La4InI5 (space group C2/m, #12), species: In, start: crystal | optB86b-vdW (remark: the crystal is unstable) | energy to give off solid In: 0.44 eV per In atom